Relaxed structures from a DFT study of these cases:
- a 2-atom Ti cluster on bare rutile TiO2(110)
- a single Ti adatom on bare rutile TiO2(110)
- a 3-atom Ti cluster on bare rutile TiO2(110)
- a 4-atom Ti cluster on bare rutile TiO2(110)
- a 5-atom Ti cluster on bare rutile TiO2(110)
- a 6-atom Ti cluster on bare rutile TiO2(110)

They can include metastable forms and reference structures, such as a clean host or a free molecule. Learned potentials proposed many of the starting structures, and made any amorphous part.

A slab (H12O78Ti39, net moment 0.2 μB), relaxed in PBEsol with the first 54 atoms held:
129
Lattice="10.9719 0 0 3.3121 10.4601 0 0 0 28.6" pbc="T T F"
H 0.693 0.504 2
H 3.074 2.247 2
H 5.455 3.991 2
H 7.836 5.734 2
H 10.216 7.477 2
H 12.597 9.221 2
H 6.2 1.511 2.433
O 2.484 1.582 2.391
O 4.865 3.325 2.391
H 8.581 3.255 2.433
H 10.962 4.998 2.433
O 7.245 5.068 2.391
H 2.371 6.741 2.433
O 9.626 6.812 2.391
H 4.751 8.485 2.433
O 12.007 8.555 2.391
H 7.132 10.228 2.433
O 3.415 10.298 2.391
O 6.676 0.872 3.001
O 9.057 2.615 3.001
O 11.438 4.358 3.001
O 2.846 6.102 3.001
O 5.227 7.845 3.001
O 7.608 9.588 3.001
Ti 0 0 4.27
Ti 5.486 0 4.27
O 9.032 0.152 4.27
O 4.321 1.591 4.27
Ti 2.381 1.743 4.27
Ti 7.867 1.743 4.27
O 11.413 1.895 4.27
O 6.701 3.335 4.27
Ti 4.761 3.487 4.27
Ti 10.247 3.487 4.27
O 2.821 3.639 4.27
O 9.082 5.078 4.27
Ti 1.656 5.23 4.27
Ti 7.142 5.23 4.27
O 5.202 5.382 4.27
O 11.463 6.822 4.27
Ti 4.037 6.973 4.27
Ti 9.523 6.973 4.27
O 7.583 7.125 4.27
O 2.871 8.565 4.27
Ti 6.417 8.717 4.27
Ti 11.903 8.717 4.27
O 9.964 8.869 4.27
O 5.252 10.308 4.27
O 6.676 0.872 5.538
O 9.057 2.615 5.538
O 11.438 4.358 5.538
O 2.846 6.102 5.538
O 5.227 7.845 5.538
O 7.608 9.588 5.538
O 0.044 0.011 6.313
O 2.39 1.713 6.318
O 4.767 3.463 6.312
O 7.18 5.21 6.316
O 9.555 6.944 6.324
O 11.935 8.685 6.317
Ti 5.944 4.33 7.437
O 8.628 0.695 7.549
Ti 3.535 2.561 7.503
Ti 9.041 2.585 7.495
O 7.113 2.754 7.543
Ti 11.454 4.337 7.49
O 4.815 5.921 7.508
Ti 2.886 6.099 7.51
Ti 8.351 6.089 7.483
Ti 10.755 7.851 7.464
O 3.303 7.994 7.536
O 9.587 9.421 7.54
Ti 7.642 9.577 7.531
Ti 13.171 9.617 7.463
Ti 1.22 0.872 7.608
O 4.749 1.012 7.597
O 11.001 2.453 7.582
O 2.429 4.202 7.563
O 9.513 4.506 7.6
O 11.893 6.25 7.622
O 7.191 7.662 7.557
Ti 5.242 7.833 7.554
O 5.693 9.729 7.62
Ti 6.688 0.856 7.667
O 3.318 10.409 8.846
O 2.381 1.8 8.858
O 4.81 3.489 8.857
O 7.154 5.213 8.873
O 9.513 6.985 8.871
O 11.889 8.724 8.876
O 8.935 2.541 9.523
O 3.006 6.168 9.546
O 7.75 9.531 9.549
O 11.477 4.313 9.585
O 5.213 7.717 9.564
O 6.699 0.861 9.655
Ti 12.609 5.443 10.548
Ti 4.916 3.454 10.632
Ti 10.085 3.454 10.563
Ti 6.498 8.615 10.565
Ti 7.188 5.202 10.658
Ti 9.467 6.977 10.653
Ti 11.842 8.727 10.651
Ti 3.286 10.293 10.728
Ti 2.38 1.824 10.788
O 11.351 1.83 10.795
O 5.304 10.261 10.75
O 9.057 0.075 11.043
O 4.327 1.637 11.005
O 2.976 3.694 11.023
O 9.148 5.082 11.008
O 11.417 6.818 10.989
O 2.763 8.48 11.013
Ti 5.484 0.019 11.059
Ti 7.85 1.655 11.063
O 6.775 3.335 11.092
O 5.268 5.349 11.099
Ti 4.042 6.878 11.069
O 7.587 7.088 11.071
O 9.949 8.812 11.102
O 9.356 2.537 12.134
O 6.687 0.844 12.184
O 2.777 5.906 12.195
O 5.093 8.097 12.195
O 7.386 9.738 12.162
Ti 5.553 9.833 12.607
Ti 11.178 2.153 12.731
Ti 2.236 4.13 12.729
O 11.971 3.359 13.84

A slab (H12O78Ti39, net moment 2.3 μB), relaxed in rev-vdW-DF2 with the first 54 atoms held:
129
Lattice="10.9719 0 0 3.3121 10.4601 0 0 0 28.6" pbc="T T F"
H 0.693 0.504 2
H 3.074 2.247 2
H 5.455 3.991 2
H 7.836 5.734 2
H 10.216 7.477 2
H 12.597 9.221 2
H 6.2 1.511 2.433
O 2.484 1.582 2.391
O 4.865 3.325 2.391
H 8.581 3.255 2.433
H 10.962 4.998 2.433
O 7.245 5.068 2.391
H 2.371 6.741 2.433
O 9.626 6.812 2.391
H 4.751 8.485 2.433
O 12.007 8.555 2.391
H 7.132 10.228 2.433
O 3.415 10.298 2.391
O 6.676 0.872 3.001
O 9.057 2.615 3.001
O 11.438 4.358 3.001
O 2.846 6.102 3.001
O 5.227 7.845 3.001
O 7.608 9.588 3.001
Ti 0 0 4.27
Ti 5.486 0 4.27
O 9.032 0.152 4.27
O 4.321 1.591 4.27
Ti 2.381 1.743 4.27
Ti 7.867 1.743 4.27
O 11.413 1.895 4.27
O 6.701 3.335 4.27
Ti 4.761 3.487 4.27
Ti 10.247 3.487 4.27
O 2.821 3.639 4.27
O 9.082 5.078 4.27
Ti 1.656 5.23 4.27
Ti 7.142 5.23 4.27
O 5.202 5.382 4.27
O 11.463 6.822 4.27
Ti 4.037 6.973 4.27
Ti 9.523 6.973 4.27
O 7.583 7.125 4.27
O 2.871 8.565 4.27
Ti 6.417 8.717 4.27
Ti 11.903 8.717 4.27
O 9.964 8.869 4.27
O 5.252 10.308 4.27
O 6.676 0.872 5.538
O 9.057 2.615 5.538
O 11.438 4.358 5.538
O 2.846 6.102 5.538
O 5.227 7.845 5.538
O 7.608 9.588 5.538
O 0.039 0.011 6.327
O 2.389 1.718 6.331
O 4.77 3.464 6.327
O 7.181 5.207 6.329
O 9.556 6.943 6.336
O 11.933 8.688 6.329
Ti 3.534 2.561 7.526
Ti 9.04 2.584 7.516
Ti 5.949 4.329 7.461
Ti 11.454 4.338 7.5
O 4.818 5.923 7.532
Ti 2.886 6.101 7.539
Ti 8.351 6.091 7.508
Ti 10.756 7.85 7.488
Ti 7.643 9.579 7.536
Ti 13.166 9.622 7.491
O 8.626 0.694 7.582
Ti 1.22 0.871 7.633
O 4.746 1.014 7.624
O 10.999 2.451 7.603
O 7.111 2.754 7.579
O 2.429 4.202 7.584
O 9.51 4.504 7.622
O 11.893 6.25 7.639
O 7.194 7.663 7.572
Ti 5.24 7.834 7.578
O 3.302 7.995 7.56
O 9.584 9.42 7.569
O 5.694 9.734 7.633
Ti 6.684 0.854 7.76
O 2.378 1.801 8.896
O 4.806 3.49 8.896
O 7.154 5.22 8.911
O 9.516 6.98 8.91
O 11.889 8.717 8.912
O 3.321 10.412 8.883
O 8.939 2.534 9.575
O 11.479 4.315 9.612
O 3.013 6.163 9.589
O 5.235 7.731 9.598
O 7.737 9.536 9.586
O 6.686 0.849 9.701
Ti 10.109 3.452 10.611
Ti 12.626 5.418 10.605
Ti 6.516 8.615 10.603
Ti 4.909 3.449 10.674
Ti 7.19 5.21 10.707
Ti 9.485 6.967 10.703
Ti 11.847 8.714 10.7
Ti 2.382 1.819 10.84
Ti 3.292 10.294 10.778
O 5.309 10.257 10.829
O 11.354 1.836 10.858
Ti 5.503 0.016 11.139
O 9.054 0.072 11.091
O 4.325 1.64 11.066
Ti 7.885 1.677 11.15
O 6.772 3.336 11.127
O 2.955 3.705 11.07
O 9.144 5.067 11.073
O 5.267 5.346 11.144
O 11.427 6.804 11.054
Ti 4.037 6.875 11.138
O 7.592 7.092 11.132
O 2.775 8.479 11.061
O 9.951 8.815 11.164
O 9.332 2.524 12.213
O 7.388 9.73 12.237
O 6.685 0.854 12.264
O 2.796 5.927 12.276
O 5.101 8.087 12.281
Ti 5.551 9.822 12.708
Ti 11.165 2.155 12.816
Ti 2.249 4.145 12.816
O 11.963 3.379 13.918

A slab (H12O78Ti39, net moment 1.6 μB), relaxed in PBEsol with the first 54 atoms held:
129
Lattice="10.9719 0 0 3.3121 10.4601 0 0 0 28.6" pbc="T T F"
H 0.693 0.504 2
H 3.074 2.247 2
H 5.455 3.991 2
H 7.836 5.734 2
H 10.216 7.477 2
H 12.597 9.221 2
H 6.2 1.511 2.433
O 2.484 1.582 2.391
O 4.865 3.325 2.391
H 8.581 3.255 2.433
H 10.962 4.998 2.433
O 7.245 5.068 2.391
H 2.371 6.741 2.433
O 9.626 6.812 2.391
H 4.751 8.485 2.433
O 12.007 8.555 2.391
H 7.132 10.228 2.433
O 3.415 10.298 2.391
O 6.676 0.872 3.001
O 9.057 2.615 3.001
O 11.438 4.358 3.001
O 2.846 6.102 3.001
O 5.227 7.845 3.001
O 7.608 9.588 3.001
Ti 0 0 4.27
Ti 5.486 0 4.27
O 9.032 0.152 4.27
O 4.321 1.591 4.27
Ti 2.381 1.743 4.27
Ti 7.867 1.743 4.27
O 11.413 1.895 4.27
O 6.701 3.335 4.27
Ti 4.761 3.487 4.27
Ti 10.247 3.487 4.27
O 2.821 3.639 4.27
O 9.082 5.078 4.27
Ti 1.656 5.23 4.27
Ti 7.142 5.23 4.27
O 5.202 5.382 4.27
O 11.463 6.822 4.27
Ti 4.037 6.973 4.27
Ti 9.523 6.973 4.27
O 7.583 7.125 4.27
O 2.871 8.565 4.27
Ti 6.417 8.717 4.27
Ti 11.903 8.717 4.27
O 9.964 8.869 4.27
O 5.252 10.308 4.27
O 6.676 0.872 5.538
O 9.057 2.615 5.538
O 11.438 4.358 5.538
O 2.846 6.102 5.538
O 5.227 7.845 5.538
O 7.608 9.588 5.538
O 2.406 1.736 6.317
O 4.776 3.471 6.317
O 7.172 5.226 6.315
O 9.547 6.966 6.316
O 11.92 8.703 6.317
O 3.321 10.44 6.316
Ti 1.196 0.855 7.453
Ti 6.7 0.871 7.514
O 11.012 2.439 7.544
Ti 3.587 2.611 7.487
Ti 11.437 4.339 7.518
Ti 5.984 4.358 7.457
O 4.815 5.935 7.541
Ti 2.876 6.1 7.517
Ti 8.373 6.117 7.482
Ti 10.737 7.835 7.53
Ti 7.609 9.575 7.514
Ti 13.085 9.565 7.49
O 8.636 0.704 7.572
O 4.741 1.027 7.583
O 7.13 2.774 7.557
O 2.43 4.183 7.568
O 9.506 4.508 7.583
O 11.891 6.247 7.583
O 7.186 7.677 7.569
O 3.298 7.996 7.583
O 9.563 9.427 7.571
O 5.668 9.737 7.557
Ti 9.07 2.607 7.678
Ti 5.239 7.837 7.677
O 0.032 0.008 8.87
O 2.381 1.727 8.862
O 4.789 3.49 8.862
O 7.138 5.211 8.869
O 9.533 6.965 8.854
O 11.921 8.714 8.858
O 6.716 0.936 9.538
O 11.437 4.269 9.539
O 2.942 6.085 9.536
O 7.544 9.579 9.542
O 9.075 2.603 9.628
O 5.242 7.833 9.628
Ti 5.398 0.137 10.531
Ti 1.784 5.072 10.533
Ti 2.367 1.711 10.65
Ti 0.051 0.017 10.655
Ti 4.812 3.502 10.651
Ti 7.122 5.195 10.655
Ti 9.446 6.894 10.686
Ti 12.016 8.777 10.698
O 11.482 6.804 10.865
O 9.973 8.864 10.867
O 9.102 0.144 10.998
O 4.311 1.616 10.998
Ti 7.917 1.763 11.04
Ti 10.237 3.455 11.047
O 2.865 3.592 11.003
O 9.049 5.068 10.989
Ti 4.1 6.992 11.037
O 7.586 7.067 10.996
O 2.907 8.603 10.992
Ti 6.413 8.692 11.05
O 11.473 1.897 11.072
O 6.68 3.313 11.072
O 5.196 5.337 11.077
O 5.292 10.334 11.067
O 6.73 0.663 12.136
O 11.42 4.55 12.141
O 2.683 6.186 12.136
O 7.804 9.485 12.143
O 9.076 2.609 12.16
O 5.247 7.838 12.16
Ti 11.863 6.304 12.643
Ti 9.615 9.374 12.647
Ti 10.786 7.884 14.383

A slab (H12O78Ti39, net moment 1.6 μB), relaxed in rev-vdW-DF2 with the first 54 atoms held:
129
Lattice="10.9719 0 0 3.3121 10.4601 0 0 0 28.6" pbc="T T F"
H 0.693 0.504 2
H 3.074 2.247 2
H 5.455 3.991 2
H 7.836 5.734 2
H 10.216 7.477 2
H 12.597 9.221 2
H 6.2 1.511 2.433
O 2.484 1.582 2.391
O 4.865 3.325 2.391
H 8.581 3.255 2.433
H 10.962 4.998 2.433
O 7.245 5.068 2.391
H 2.371 6.741 2.433
O 9.626 6.812 2.391
H 4.751 8.485 2.433
O 12.007 8.555 2.391
H 7.132 10.228 2.433
O 3.415 10.298 2.391
O 6.676 0.872 3.001
O 9.057 2.615 3.001
O 11.438 4.358 3.001
O 2.846 6.102 3.001
O 5.227 7.845 3.001
O 7.608 9.588 3.001
Ti 0 0 4.27
Ti 5.486 0 4.27
O 9.032 0.152 4.27
O 4.321 1.591 4.27
Ti 2.381 1.743 4.27
Ti 7.867 1.743 4.27
O 11.413 1.895 4.27
O 6.701 3.335 4.27
Ti 4.761 3.487 4.27
Ti 10.247 3.487 4.27
O 2.821 3.639 4.27
O 9.082 5.078 4.27
Ti 1.656 5.23 4.27
Ti 7.142 5.23 4.27
O 5.202 5.382 4.27
O 11.463 6.822 4.27
Ti 4.037 6.973 4.27
Ti 9.523 6.973 4.27
O 7.583 7.125 4.27
O 2.871 8.565 4.27
Ti 6.417 8.717 4.27
Ti 11.903 8.717 4.27
O 9.964 8.869 4.27
O 5.252 10.308 4.27
O 6.676 0.872 5.538
O 9.057 2.615 5.538
O 11.438 4.358 5.538
O 2.846 6.102 5.538
O 5.227 7.845 5.538
O 7.608 9.588 5.538
O 2.406 1.735 6.329
O 4.776 3.471 6.33
O 7.168 5.224 6.327
O 9.541 6.963 6.326
O 11.923 8.707 6.327
O 3.325 10.444 6.328
Ti 1.204 0.856 7.482
Ti 6.7 0.872 7.534
Ti 3.587 2.609 7.512
Ti 11.438 4.338 7.535
Ti 5.978 4.352 7.485
Ti 2.874 6.101 7.534
Ti 8.365 6.105 7.5
Ti 10.736 7.837 7.53
Ti 7.609 9.572 7.534
Ti 13.097 9.571 7.509
O 8.638 0.705 7.597
O 4.741 1.026 7.607
O 11.012 2.441 7.573
O 7.129 2.775 7.586
O 2.428 4.185 7.589
O 9.504 4.51 7.61
O 4.813 5.934 7.572
O 11.889 6.25 7.599
O 7.185 7.675 7.597
O 3.297 7.999 7.609
O 9.565 9.424 7.591
O 5.667 9.738 7.586
Ti 9.073 2.604 7.737
Ti 5.241 7.834 7.734
O 0.029 0.008 8.906
O 2.382 1.73 8.899
O 4.785 3.49 8.899
O 7.137 5.214 8.905
O 9.537 6.97 8.887
O 11.915 8.711 8.889
O 6.722 0.925 9.584
O 11.437 4.281 9.583
O 2.931 6.088 9.58
O 7.554 9.571 9.587
O 9.078 2.602 9.677
O 5.243 7.828 9.677
Ti 5.409 0.121 10.591
Ti 1.775 5.084 10.585
Ti 0.048 0.016 10.702
Ti 2.368 1.711 10.7
Ti 4.808 3.498 10.7
Ti 7.123 5.197 10.7
Ti 9.454 6.898 10.709
Ti 12.009 8.769 10.718
O 9.06 5.07 11.037
O 11.482 6.804 10.958
O 7.592 7.077 11.047
O 2.9 8.592 11.043
O 9.975 8.864 10.962
O 9.089 0.14 11.052
O 4.317 1.609 11.054
Ti 7.911 1.756 11.107
O 11.471 1.902 11.134
O 6.68 3.309 11.124
Ti 10.237 3.45 11.119
O 2.862 3.597 11.06
O 5.192 5.338 11.133
Ti 4.098 6.992 11.109
Ti 6.415 8.696 11.115
O 5.296 10.329 11.125
O 6.733 0.674 12.238
O 9.073 2.609 12.239
O 11.418 4.54 12.236
O 2.692 6.184 12.233
O 5.246 7.838 12.239
O 7.793 9.484 12.24
Ti 11.876 6.282 12.753
Ti 9.598 9.393 12.759
Ti 10.776 7.867 14.555

A slab (H12O78Ti40, net moment 4 μB), relaxed in r2SCAN+rVV10 with the first 54 atoms held:
130
Lattice="10.9719 0 0 3.3121 10.4601 0 0 0 28.6" pbc="T T F"
H 0.693 0.504 2
H 3.074 2.247 2
H 5.455 3.991 2
H 7.836 5.734 2
H 10.216 7.477 2
H 12.597 9.221 2
H 6.2 1.511 2.433
O 2.484 1.582 2.391
O 4.865 3.325 2.391
H 8.581 3.255 2.433
H 10.962 4.998 2.433
O 7.245 5.068 2.391
H 2.371 6.741 2.433
O 9.626 6.812 2.391
H 4.751 8.485 2.433
O 12.007 8.555 2.391
H 7.132 10.228 2.433
O 3.415 10.298 2.391
O 6.676 0.872 3.001
O 9.057 2.615 3.001
O 11.438 4.358 3.001
O 2.846 6.102 3.001
O 5.227 7.845 3.001
O 7.608 9.588 3.001
Ti 0 0 4.27
Ti 5.486 0 4.27
O 9.032 0.152 4.27
O 4.321 1.591 4.27
Ti 2.381 1.743 4.27
Ti 7.867 1.743 4.27
O 11.413 1.895 4.27
O 6.701 3.335 4.27
Ti 4.761 3.487 4.27
Ti 10.247 3.487 4.27
O 2.821 3.639 4.27
O 9.082 5.078 4.27
Ti 1.656 5.23 4.27
Ti 7.142 5.23 4.27
O 5.202 5.382 4.27
O 11.463 6.822 4.27
Ti 4.037 6.973 4.27
Ti 9.523 6.973 4.27
O 7.583 7.125 4.27
O 2.871 8.565 4.27
Ti 6.417 8.717 4.27
Ti 11.903 8.717 4.27
O 9.964 8.869 4.27
O 5.252 10.308 4.27
O 6.676 0.872 5.538
O 9.057 2.615 5.538
O 11.438 4.358 5.538
O 2.846 6.102 5.538
O 5.227 7.845 5.538
O 7.608 9.588 5.538
O 2.398 1.722 6.31
O 4.781 3.469 6.311
O 7.169 5.218 6.31
O 9.557 6.967 6.292
O 11.93 8.702 6.295
O 3.329 10.438 6.292
Ti 1.153 0.825 7.482
Ti 6.705 0.853 7.522
O 11.008 2.445 7.543
Ti 3.576 2.585 7.461
Ti 9.074 2.632 7.546
O 7.133 2.773 7.544
O 2.42 4.178 7.533
Ti 5.988 4.357 7.453
O 4.819 5.932 7.525
Ti 2.867 6.09 7.519
Ti 8.413 6.14 7.474
O 7.189 7.68 7.543
Ti 10.769 7.856 7.544
O 8.629 0.723 7.563
O 4.736 1.014 7.555
Ti 11.466 4.331 7.609
O 9.512 4.504 7.561
O 11.899 6.229 7.595
Ti 5.262 7.829 7.559
O 3.317 7.976 7.591
O 9.551 9.432 7.574
Ti 7.61 9.59 7.593
Ti 13.094 9.562 7.552
O 5.677 9.725 7.564
O 0.031 0.006 8.824
O 9.522 6.956 8.824
O 11.918 8.716 8.792
O 2.411 1.752 8.869
O 4.768 3.474 8.865
O 7.137 5.213 8.866
O 6.642 0.951 9.506
O 2.954 5.977 9.506
O 9.078 2.679 9.575
O 11.443 4.254 9.588
O 5.332 7.785 9.587
O 7.546 9.583 9.585
Ti 7.108 5.189 10.645
Ti 5.441 0.04 10.733
Ti 0.157 0.065 10.731
O 9.072 0.178 10.748
Ti 2.477 1.785 10.664
Ti 7.882 1.851 10.695
Ti 4.741 3.45 10.66
O 11.46 6.758 10.732
Ti 4.138 6.901 10.696
Ti 9.454 6.853 10.725
O 2.957 8.555 10.726
Ti 1.704 5.139 10.759
Ti 11.941 8.706 10.754
O 9.941 8.844 10.76
O 6.698 3.328 11.049
O 8.999 5.017 11.022
O 7.552 7.029 11.036
O 5.349 10.349 11.034
O 4.376 1.587 11.131
O 11.516 1.914 11.065
Ti 10.308 3.47 11.092
O 5.22 5.345 11.082
Ti 6.467 8.717 11.096
O 2.858 3.651 11.153
O 6.958 0.538 12.149
O 9.136 2.29 12.185
O 11.312 4.646 12.241
O 2.618 6.463 12.178
O 5.018 8 12.192
O 7.887 9.365 12.223
Ti 8.922 0.347 12.686
Ti 11.611 6.544 12.679
Ti 3.138 8.381 12.675
Ti 9.818 9.118 12.665

A slab (H12O78Ti40, net moment 8 μB), relaxed in r2SCAN+rVV10 with the first 54 atoms held:
130
Lattice="10.9719 0 0 3.3121 10.4601 0 0 0 28.6" pbc="T T F"
H 0.693 0.504 2
H 3.074 2.247 2
H 5.455 3.991 2
H 7.836 5.734 2
H 10.216 7.477 2
H 12.597 9.221 2
H 6.2 1.511 2.433
O 2.484 1.582 2.391
O 4.865 3.325 2.391
H 8.581 3.255 2.433
H 10.962 4.998 2.433
O 7.245 5.068 2.391
H 2.371 6.741 2.433
O 9.626 6.812 2.391
H 4.751 8.485 2.433
O 12.007 8.555 2.391
H 7.132 10.228 2.433
O 3.415 10.298 2.391
O 6.676 0.872 3.001
O 9.057 2.615 3.001
O 11.438 4.358 3.001
O 2.846 6.102 3.001
O 5.227 7.845 3.001
O 7.608 9.588 3.001
Ti 0 0 4.27
Ti 5.486 0 4.27
O 9.032 0.152 4.27
O 4.321 1.591 4.27
Ti 2.381 1.743 4.27
Ti 7.867 1.743 4.27
O 11.413 1.895 4.27
O 6.701 3.335 4.27
Ti 4.761 3.487 4.27
Ti 10.247 3.487 4.27
O 2.821 3.639 4.27
O 9.082 5.078 4.27
Ti 1.656 5.23 4.27
Ti 7.142 5.23 4.27
O 5.202 5.382 4.27
O 11.463 6.822 4.27
Ti 4.037 6.973 4.27
Ti 9.523 6.973 4.27
O 7.583 7.125 4.27
O 2.871 8.565 4.27
Ti 6.417 8.717 4.27
Ti 11.903 8.717 4.27
O 9.964 8.869 4.27
O 5.252 10.308 4.27
O 6.676 0.872 5.538
O 9.057 2.615 5.538
O 11.438 4.358 5.538
O 2.846 6.102 5.538
O 5.227 7.845 5.538
O 7.608 9.588 5.538
O 2.395 1.729 6.322
O 4.781 3.475 6.317
O 7.165 5.223 6.318
O 9.549 6.968 6.303
O 11.923 8.707 6.304
O 3.319 10.442 6.303
Ti 1.139 0.817 7.498
Ti 6.694 0.861 7.493
O 11.005 2.453 7.545
Ti 3.568 2.595 7.456
Ti 9.069 2.628 7.526
Ti 11.452 4.333 7.525
Ti 5.989 4.367 7.458
O 4.81 5.939 7.547
Ti 2.856 6.098 7.494
Ti 8.408 6.14 7.501
O 7.184 7.69 7.545
Ti 5.26 7.83 7.527
Ti 7.601 9.592 7.528
O 8.621 0.729 7.583
O 4.739 1.018 7.559
O 7.132 2.769 7.561
O 2.419 4.187 7.552
O 9.517 4.504 7.556
O 11.9 6.227 7.594
Ti 10.749 7.856 7.551
O 3.315 7.976 7.593
O 9.546 9.441 7.578
Ti 13.084 9.559 7.555
O 5.677 9.728 7.556
O 0.032 0.009 8.84
O 9.518 6.954 8.838
O 11.914 8.71 8.801
O 2.408 1.751 8.889
O 4.777 3.484 8.877
O 7.139 5.211 8.883
O 6.624 0.948 9.55
O 9.088 2.704 9.609
O 11.444 4.245 9.608
O 2.93 6 9.552
O 5.343 7.815 9.607
O 7.527 9.599 9.608
Ti 5.399 0.028 10.677
O 9.055 0.186 10.736
Ti 2.449 1.772 10.664
Ti 7.879 1.839 10.679
Ti 4.802 3.498 10.659
Ti 1.675 5.109 10.679
Ti 7.085 5.17 10.67
O 11.465 6.76 10.736
Ti 4.152 6.93 10.675
O 2.932 8.55 10.734
Ti 11.912 8.702 10.749
O 9.925 8.86 10.738
Ti 0.118 0.065 10.763
Ti 9.42 6.877 10.757
O 4.347 1.601 11.077
O 11.527 1.929 11.067
O 6.698 3.29 11.117
Ti 10.258 3.478 11.105
O 2.858 3.634 11.081
O 9.015 5.017 11.064
O 5.179 5.367 11.12
O 7.526 7.052 11.067
Ti 6.436 8.703 11.114
O 5.338 10.38 11.062
O 6.971 0.472 12.248
O 9.157 2.305 12.188
O 11.382 4.638 12.189
O 4.986 8.012 12.192
O 7.873 9.421 12.195
O 2.575 6.482 12.252
Ti 8.925 0.382 12.683
Ti 11.59 6.562 12.683
Ti 3.085 8.371 12.681
Ti 9.771 9.037 12.682

A slab (H12O78Ti40, net moment 6.1 μB), relaxed in r2SCAN+rVV10 with the first 54 atoms held:
130
Lattice="10.9719 0 0 3.3121 10.4601 0 0 0 28.6" pbc="T T F"
H 0.693 0.504 2
H 3.074 2.247 2
H 5.455 3.991 2
H 7.836 5.734 2
H 10.216 7.477 2
H 12.597 9.221 2
H 6.2 1.511 2.433
O 2.484 1.582 2.391
O 4.865 3.325 2.391
H 8.581 3.255 2.433
H 10.962 4.998 2.433
O 7.245 5.068 2.391
H 2.371 6.741 2.433
O 9.626 6.812 2.391
H 4.751 8.485 2.433
O 12.007 8.555 2.391
H 7.132 10.228 2.433
O 3.415 10.298 2.391
O 6.676 0.872 3.001
O 9.057 2.615 3.001
O 11.438 4.358 3.001
O 2.846 6.102 3.001
O 5.227 7.845 3.001
O 7.608 9.588 3.001
Ti 0 0 4.27
Ti 5.486 0 4.27
O 9.032 0.152 4.27
O 4.321 1.591 4.27
Ti 2.381 1.743 4.27
Ti 7.867 1.743 4.27
O 11.413 1.895 4.27
O 6.701 3.335 4.27
Ti 4.761 3.487 4.27
Ti 10.247 3.487 4.27
O 2.821 3.639 4.27
O 9.082 5.078 4.27
Ti 1.656 5.23 4.27
Ti 7.142 5.23 4.27
O 5.202 5.382 4.27
O 11.463 6.822 4.27
Ti 4.037 6.973 4.27
Ti 9.523 6.973 4.27
O 7.583 7.125 4.27
O 2.871 8.565 4.27
Ti 6.417 8.717 4.27
Ti 11.903 8.717 4.27
O 9.964 8.869 4.27
O 5.252 10.308 4.27
O 6.676 0.872 5.538
O 9.057 2.615 5.538
O 11.438 4.358 5.538
O 2.846 6.102 5.538
O 5.227 7.845 5.538
O 7.608 9.588 5.538
O 2.403 1.735 6.32
O 4.791 3.481 6.303
O 7.163 5.217 6.305
O 9.534 6.954 6.304
O 11.919 8.703 6.321
O 3.33 10.45 6.318
O 8.629 0.701 7.543
Ti 6.69 0.844 7.531
Ti 1.229 0.877 7.457
O 11.02 2.451 7.543
Ti 9.068 2.608 7.494
Ti 3.652 2.658 7.498
O 2.422 4.201 7.549
Ti 11.468 4.342 7.531
Ti 2.838 6.102 7.526
Ti 5.246 7.827 7.494
Ti 10.663 7.793 7.498
O 9.556 9.426 7.547
Ti 7.617 9.602 7.526
Ti 13.092 9.564 7.457
O 4.755 1.018 7.558
O 7.138 2.74 7.593
Ti 5.995 4.368 7.554
O 9.527 4.489 7.592
O 4.785 5.953 7.585
Ti 8.326 6.075 7.556
O 11.888 6.24 7.558
O 7.173 7.702 7.584
O 3.29 7.99 7.558
O 5.683 9.742 7.557
O 4.754 3.471 8.838
O 7.155 5.226 8.803
O 9.554 6.984 8.839
O 2.377 1.726 8.888
O 11.934 8.722 8.888
O 3.326 10.453 8.878
O 9.139 2.514 9.546
O 5.183 7.915 9.55
O 6.678 0.765 9.609
O 11.55 4.329 9.609
O 2.767 6.099 9.602
O 7.644 9.67 9.603
Ti 7.893 1.629 10.683
Ti 2.335 1.686 10.668
O 6.705 3.276 10.733
Ti 10.359 3.434 10.683
O 9.148 5.065 10.733
O 5.167 5.377 10.735
Ti 3.947 6.993 10.67
O 7.609 7.165 10.735
Ti 6.434 8.815 10.67
Ti 11.983 8.752 10.669
Ti 3.328 10.447 10.658
Ti 4.67 3.396 10.76
Ti 7.16 5.218 10.752
Ti 9.649 7.042 10.76
O 9.065 0.162 11.105
O 4.245 1.533 11.059
O 11.406 1.873 11.102
O 2.765 3.553 11.063
Ti 1.663 5.212 11.109
O 11.552 6.882 11.058
O 2.914 8.56 11.1
O 10.071 8.905 11.063
O 5.254 10.276 11.098
Ti 8.823 10.455 11.108
O 6.614 1.153 12.191
O 8.795 2.984 12.226
O 11.199 4.509 12.191
O 3.116 5.923 12.189
O 7.706 9.286 12.188
O 5.534 7.437 12.262
Ti 6.833 3.083 12.681
Ti 9.293 4.885 12.681
Ti 5.008 5.555 12.677
Ti 7.487 7.371 12.677
